Within r2SCAN+U, K3Na3CoF8 (potassium sodium cobalt fluoride) [R-3m, #166] is found to have a magnetic moment of 0.20 μ_B/atom.
Zr10C9 (zirconium carbide) [C2/c, #15] was studied in r²SCAN, where its compression modulus equals 207 GPa.
Within r2SCAN+U, KFeAsF6 [C2, #5] is found to have an electron density-of-states effective mass of 1.9 m_0, an effective density of states in the conduction band at 300 K of 6.3e+19 cm⁻³, a spacing of the two lowest conduction bands in the spin channel of the CBM of 0.32 eV, an E_CBM(opposite spin) − E_CBM of 0.03 eV, a density-of-states mass md* for holes of 30 m_0 and an effective density of states in the valence band at 300 K of 4.2e+21 cm⁻³.
Within r²SCAN, NiSn2 intermetallic [Cmce, #64] is found to have a real part of the relative permittivity at 633 nm of 2.0 and an absorptive part ε2 of the complex permittivity for 633 nm light of 35.
La8ZnIn2 intermetallic [C2/m, #12] was studied in r²SCAN, where its compression modulus equals 35 GPa.
Within r²SCAN, Sc2HfRu3 intermetallic [P-3m1, #164] is found to have an absorptive part of the interband relative permittivity at 3 eV of 14 and an absorptive part of the interband relative permittivity at 5 eV of 14.
La3Te2S [P-3m1, #164] was studied in r2SCAN+rVV10, where its σ_abs/V for a small spherical nanoparticle in water at λ = 400–700 nm equals 22 μm²/μm³ and its σ_abs/V for a small spherical nanoparticle in water at λ = 700–1350 nm equals 21 μm²/μm³.
Within r²SCAN, HfTi2Ni3PdAs4 [Pm] is found to have a minimum Ni–As interatomic distance of 2.31 Å, a minimum Pd–As interatomic distance of 2.50 Å, a minimum Ti–As interatomic distance of 2.50 Å and a minimum Hf–As interatomic distance of 2.71 Å.
CaCoP2O7 [P-1, #2] was studied in r2SCAN+U, where its elastic tensor component C45 equals 12.3 GPa, its elastic tensor component C46 equals -2.3 GPa and its elastic tensor component C56 equals 2.6 GPa.
Co2AlB2 (cobalt aluminum boride) [Cmmm, #65] was studied in r²SCAN, where its absorptive part of the interband relative permittivity at 0.5 eV equals 54, its absorptive part of the interband relative permittivity at 0.75 eV equals 36, its absorptive part of the interband relative permittivity at 1 eV equals 23, its absorptive part of the interband relative permittivity at 1.25 eV equals 17, its absorptive part of the interband relative permittivity at 1.5 eV equals 15 and its absorptive part of the interband relative permittivity at 2 eV equals 11.
Within r²SCAN, La2RhPtZn4 intermetallic [Amm2, #38] is found to have a σ_abs/V for a small spherical nanoparticle in water at λ = 400–700 nm of 15 μm²/μm³ and a σ_abs/V for a small spherical nanoparticle in water at λ = 700–1350 nm of 6.3 μm²/μm³.
Within r²SCAN, Hf3Pd4 [R-3] is found to have an absorptive part of the interband relative permittivity at 0.5 eV of 88, an absorptive part of the interband relative permittivity at 0.75 eV of 58, an absorptive part of the interband relative permittivity at 1 eV of 38, an absorptive part of the interband relative permittivity at 1.25 eV of 27, an absorptive part of the interband relative permittivity at 1.5 eV of 21 and an absorptive part of the interband relative permittivity at 2 eV of 13.
Within r²SCAN, Ca2PdCu intermetallic [P2_1/m, #11] is found to have a 3d-projected local density of states at the Fermi level per eV per calcium atom of 0.28, a 4d-projected local density of states at the Fermi level per eV per palladium atom of 0.085 and a 3d-projected local density of states at the Fermi level per eV per copper atom of 0.041.
NaWF6 (sodium tungsten fluoride) [C2/m, #12] was studied in r2SCAN+U, where its W 5d PDOS per atom integrated over occupied states equals 2.9, its occupied W 5d band centre relative to the VBM equals -5.86 eV, its F 2p PDOS per atom integrated over occupied states equals 5.5 and its occupied F 2p band centre relative to the VBM equals -5.10 eV.
Within r²SCAN, Nd2Cu2O5 [Pbam] is found to have an elastic tensor component C11 of 159 GPa, an elastic tensor component C12 of 123 GPa, an elastic tensor component C13 of 119 GPa, an elastic tensor component C22 of 210 GPa, an elastic tensor component C23 of 86.9 GPa and an elastic tensor component C33 of 317 GPa.
MgPd2Si (magnesium palladium silicide) [Pnma, #62] was studied in r²SCAN, where its plasma energy ħω_p equals 4.18 eV, its rms band velocity at the Fermi level equals 5.38 ×10⁵ m/s, its figure of merit ρ0λ equals 16.0 ×10⁻¹⁶ Ω m², its min. plasma freq. equals 4.06 eV, its maximum Drude plasma frequency equals 4.29 eV and its best-axis ρλ equals 15.0 ×10⁻¹⁶ Ω m².
Within r2SCAN with spin–orbit coupling, K2SnBr6 (potassium tin bromide) [P4/mnc, #128] is found to have an Eg (r2SCAN+SOC) of 1.89 eV.
Within r2SCAN+rVV10, Na3La2PrTe6 (sodium lanthanum praseodymium telluride) [C2/m, #12] is found to have a formation energy per atom of -1.62 eV per atom.
Within r²SCAN, the 193Ir Mössbauer spectrum of Zr5Ir2 [C2/c] is found to have an isomeric shift of iridium referred to Ir metal of 2.89 mm/s.
Gd3NpO4Br4 [Amm2, #38] was studied in r2SCAN+rVV10, where its Gd 5d PDOS per atom integrated over occupied states equals 1.2, its occupied Gd 5d band centre relative to the VBM equals -5.11 eV, its Gd 4f PDOS per atom integrated over occupied states equals 7.1, its occupied Gd 4f band centre relative to the VBM equals -5.36 eV, its Np 6d PDOS per atom integrated over occupied states equals 1.3 and its occupied Np 6d band centre relative to the VBM equals -5.12 eV.
Ca2Ag9Zn3 intermetallic [C222, #21] was studied in r²SCAN, where its minimum Ag–Zn interatomic distance equals 2.65 Å, its shortest Zn–Zn distance equals 2.65 Å, its shortest Ag–Ag distance equals 2.76 Å and its minimum Ca–Ag interatomic distance equals 3.00 Å.
K2Tl2CdCl6 (potassium thallium cadmium chloride) [C2/m, #12] was studied in r2SCAN+rVV10 shifted to the HSE06 gap, where its refractive index at 589 nm in a direction 4° from the a axis equals 1.82, its n (E ∥ b, λ = 589 nm) equals 1.84 and its RI at 589 nm (close to the ab-plane normal) equals 1.86.
C9H13ClN2O2 [P-1] was studied in r2SCAN+rVV10, where its ΔE(VB1–VB2) equals 0.22 eV.
Within r2SCAN+U+rVV10, Cs3Cr2SnCl9 (cesium chromium tin chloride) [C2, #5] is found to have an electron effective mass along a direction 6° from [101] of 0.32 m_0, an electron effective mass along a direction 12° from [10−1] of 1.8 m_0 and a b-axis electron effective mass of 5.9 m_0.